{"compound": "Sc₃AgRh₂Ge₃", "space_group": "Amm2", "method": "hybrid DFT (HSE06)", "theoretical E_g [eV]": 0.0}
{"compound": "Pd₃NiSb₈(0001) slab", "space_group": "R3̄", "system": "3.7 Å thick", "method": "hybrid DFT (HSE06)", "theoretical E_g [eV]": 0.0}
{"compound": "TaNb3Pt12", "space_group": "Fmm2", "method": "hybrid DFT (HSE06)", "theoretical E_g [eV]": 0.0}
{"compound": "Ta₈Ir(110) slab", "space_group": "I4/mmm", "system": "6.8 Å thick", "method": "HSE12s", "theoretical E_g [eV]": 0.0}